First-principles data

* CH4 adsorbed on fluorinated rutile GeO2(110), with 5.6 terminal F and 5.6 bridging F per nm², coverage 0.93 per nm², intact: r2SCAN+rVV10 shortest nonbonded distance from adsorbate C to surface F 3.06 Å, largest change in C-H bond length on adsorption 0.003 Å